Simulation summary

Crystal	Symmetry	Case	Theory	Remark	Result
SiH<sub>4</sub> on silicon-terminated tetragonal MoSi<sub>2</sub>(112) with a pre-existing PF<sub>3</sub> coverage of 4.0 per nm²	-	slab cell with a surface area of 1.24 nm²	optB88-vdW//rev-vdW-DF2	the same calculation in rev-vdW-DF2 missed its lab check on clean surfaces; the surface itself rearranges; the layer rearranges into a lower form than its reference; an adsorbed state may be short-lived; the layer has a lower arrangement that the search missed; the search may have missed a lower arrangement of the layer	binding energy to the surface (negative if bound) -0.42 eV; change in E<sub>ads</sub> with respect to the pristine surface (positive = less strongly bound) -0.14 eV
alpha-Al2O3	R-3c	C on Al's site next to Zn on Al's site, in its lowest form at each charge	HSE06 hybrid DFT	not checked against measurements	formation energy change ΔE<sub>form</sub> of the defect in charge state 0 for a -1.5% hydrostatic change in cell volume 152 meV; formation energy change ΔE<sub>form</sub> of the defect in charge state 0 for a +1.5% hydrostatic change in cell volume -161 meV; change in defect formation energy at -2% biaxial strain in the (001) plane for charge state 0 103 meV; change in defect formation energy at +2% biaxial strain in the (001) plane for charge state 0 -187 meV; formation energy at -1% strain under [100] uniaxial stress relative to the unstrained crystal, charge state 0, energetically most favourable orientation 8 meV; formation energy at +1% strain under [100] uniaxial stress relative to the unstrained crystal, charge state 0, energetically most favourable orientation -46 meV
amorphous InGaZnO4 with 6.9 OH per nm²	-	band of the rock of CH3 bonded to C (mixed with the C-C stretch of CH3 bonded to C; the highest in wavenumber of 3 such; one mode per cell) at the reacting site before the step O-H* + O-SiH2(NHtBu)* → (O)2SiH2* + tBuNH2 (earlier: SiH2(NHtBu)2 binds at O-H and loses NHtBu as tBuNH2), 1.2 nm² cell	r2SCAN+rVV10	such values missed their lab check in r2SCAN+rVV10; one small patch, and a learned potential made the glass	ν̃_harm 1219 cm⁻¹
H<sub>2</sub> dissociation (H<sub>2</sub>* → 2 H*) on Ru(0001) with 5.9 preadsorbed CO per nm²	-	slab cell with a surface area of 1.02 nm²	rev-vdW-DF2	-	stretched H–H distance of the dissociating bond in the transition state 1.20 Å; magnitude of the TS imaginary frequency with the slab atoms held fixed 789 cm⁻¹; Bader charge on the adsorbate in the transition state (net) -0.11 e
otherwise hydrogen-terminated Si(110) surface	-	loss peak (mostly the Si-H stretch of SiH bonded to Ge and two Si) in the infrared difference spectrum (after less before, reacting groups only, field normal to the surface, 20 cm-1 line width) of the step GeH4(g) → GeH3* + H* (at two bonded surface atoms (bare Ge and bare Ge)), 1.3 nm² per periodic cell	r2SCAN+rVV10	the product may have lower forms	ν̃_harm 2133 cm⁻¹
B2 Nb1	P6/mmm	vacancy-mediated migration of Ca, Nb-site substitutional–vacancy pair, vacancy also on the Nb site	optB86b-vdW on r2SCAN geometries	not checked against measurements; activation energies built on it missed their lab check	activation energy for migration within the (001) plane 6.16 eV; upper limit on the migration energy for diffusion in all three dimensions 9.21 eV; E<sub>saddle</sub>,max (solute hops) − E<sub>min</sub> (solute–vacancy pair) 4.55 eV
one adsorbed Pd atom on the bare (10-10) surface of AlN	-	-	transition-state theory on r2SCAN+rVV10	this method missed its lab check on barriers; a lower route may have been missed	Γ<sub>hop</sub> per path in the second easiest direction at 25 °C 0.045 s⁻¹; Γ<sub>hop</sub> per path in the second easiest direction at 100 °C 26 s⁻¹; Γ<sub>hop</sub> per path in the second easiest direction at 250 °C 36000 s⁻¹; Γ<sub>hop</sub> per path in the second easiest direction at 400 °C 2e+06 s⁻¹
α-cristobalite SiO<sub>2</sub>(101) with a single-silanol density of 4.9 nm⁻²	-	band of the Si-O stretch of OH bonded to Si (mixed with the bend of OH bonded to Si; motion of the slab's own bonds; 6 modes per cell) at the reacting site before the step O-H* + HfCp2Me2 → O-Hf(C5H5)2Me* + CH4, 1.6 nm² per periodic cell	rev-vdW-DF2	-	mean length of the bonds involved in the stretch 1.644 Å
third transition state in the aqueous cleavage of the Ga-O bond of [Ga(OH)3-OSi(OH)3]⁻ (a cluster model of a silicate of Ga) by HF2⁻	-	3 further explicit waters, etchant at 1 mol/L, a path on which the metal first binds the new group; at this point: Ga-O breaks	B3LYP-D4/C-PCM	continuum solvation is poor at so high a charge	imaginary frequency (absolute value) 82 cm⁻¹
uncovered (110) face of tungsten	-	band of the skeletal bend at CH bonded to two C and Ru (mixed with the bend of CH bonded to two C and Ru; skeletal bend at Ru bonded to five C and four W; the higher in wavenumber of 2 such; 2 modes per cell) at the reacting site after the step RuCp2 → Ru(C5H5)* + C5H5*, 1.1 nm² per periodic cell	DFT (PBEsol)	such values missed their lab check in r2SCAN+rVV10; the product may have lower forms	intensity-weighted band centre (harmonic) 805 cm⁻¹
TiSi2	Cmcm	free-standing 1.36 nm diameter [100] nanowire, 36 atoms per repeat, as Ti12Si24, 300 K, current along the wire	RPBE on rescaled r2SCAN geometries	not checked against measurements; functionals differ widely on its moments; its moments gain little, and may vanish with more k-points	ballistic electrical conductance for a chemical potential shift of -0.2 eV 8.05 G₀; ballistic electrical conductance for a chemical potential shift of -0.1 eV 9.11 G₀; ballistic electrical conductance for a chemical potential shift of +0.1 eV 6.81 G₀; ballistic electrical conductance for a chemical potential shift of +0.2 eV 6.80 G₀
boron at the Σ19 (331)[1-10] symmetric tilt grain boundary in face-centered cubic copper	-	solute on the Cu site 0.9 Å away from the interface plane, boundary area of 1.11 nm² per solute atom	r2SCAN meta-GGA	this method missed its lab check	E<sub>seg</sub> vs. interstitial solute in bulk Cu (E<sub>seg</sub> < 0: segregation favored) -0.58 eV